Simulation summary

Formula  Space group  System  Functional  Result
ScSnO2  R-3m, rhombohedral  -  r2SCAN  formation energy -2.6 eV per atom
Ta3AuAl2C  Fd-3m, cubic  -  r2SCAN  bulk modulus 210 GPa
Be3ZnGa4As4Te4  P222_1, orthorhombic  (010) slab  r²SCAN+rVV10  surface energy 0.8 J/m²
K3Ir4P4  I4/mmm, tetragonal  -  r²SCAN+rVV10  density 6.47 g/cm³; cohesive energy 4.95 eV/atom; states at Fermi level 0.348 per eV per atom